Calculated properties

SnIn₈(0 0 1) slab [No. 139] by r2SCAN meta-GGA -> surface energy 0.3 J/m2
Mn2Pd4InSb [R-3m] by r2SCAN meta-GGA -> shear modulus 29 GPa, Young's modulus 82 GPa
Zn₂SiTe₄(1 0 0) slab [No. 121] by r2SCAN meta-GGA -> surface energy 0.3 J/m2
LaNb2O6 [C2/m], (40-3) surface by r2SCAN meta-GGA -> work function 3.2 eV
Ni2Ge [Pnma] by r2SCAN meta-GGA -> formation energy -0.3 eV/atom; vs experimental value: formation enthalpy -26.3 kcal/mol, or -0.38 eV/atom (298 K)
Sc3Se [Cmcm] by r2SCAN meta-GGA -> shear modulus 48 GPa, Young's modulus 119 GPa
PtZr₃C(0 1 1) slab [No. 63] by r2SCAN meta-GGA -> work function 3.7 eV
SnHf₂Sc [No. 63] by r2SCAN meta-GGA -> highest vibration at Γ, without the longitudinal shift 233 cm⁻¹, lowest optical vibration 72 cm⁻¹, frequency of Sc in step with its own copies 203.3 cm⁻¹
In₂Na₂GeS₆ [No. 9] by r2SCAN meta-GGA -> density 3.17 g/cm³, energy above competing phases -11 meV/atom, cohesive energy 3.52 eV/atom; vs experimental value: density 3.255 g/cm³ (monoclinic, from X-ray cell)
Ba3MgIr2O9 [P63/mmc], double counting: following, kelvin: 600, wavelength: 633 by r2SCAN+DMFT at 600 K with no U on the anions -> paramagnet's gap in DMFT's optics 0.0 eV, weight of the conductivity under 0.5 eV by DMFT, as a share of the bands' 91 %, solar absorptance of a metal's flat surface by DMFT 75 %, daylight transmittance of a metal's 10 nm film by DMFT 79 %
Li₂C₆N₉H₂Cl [No. 1] by DD-RSH-CAM -> theoretical band gap 5.1 eV
GaBe₂CuTe₄ [No. 121] by HSE06 hybrid DFT -> theoretical least direct gap 2.35 eV, density 5.52 g/cm³, energy above competing phases 20 meV/atom